RPBE + dilute-defect thermodynamics with r2SCAN vibrations run on Al₃Hf intermetallic [I4/mmm, No. 139], antisite–interstitial pair (Hf_Al + Al_i), lowest such form found, D022 structure (remark: not checked against measurements) finished: log10 of the equilibrium defect concentration per lattice site at 400 °C in the stoichiometric crystal = -14.6, log₁₀ of the thermal-equilibrium defect concentration per lattice site at 400 °C for an 0.2 at.% Al excess = -22.3, log₁₀ of the thermal-equilibrium defect concentration per lattice site at 400 °C for an 0.2 at.% Hf excess = -10.5
PBEsol + dilute-defect thermodynamics with r2SCAN vibrations run on Al₃Zr (zirconium trialuminide) [Pm3̄m, No. 221], V_Al (remark: the same calculation in r2SCAN missed its lab check on diffusion in compounds) finished: log10 of the equilibrium defect concentration per lattice site at 400 °C in the stoichiometric crystal = -5.7, log₁₀ of the thermal-equilibrium defect concentration per lattice site at 400 °C for an 0.2 at.% Al excess = -6.8, log₁₀ of the thermal-equilibrium defect concentration per lattice site at 400 °C for an 0.2 at.% Zr excess = -4.8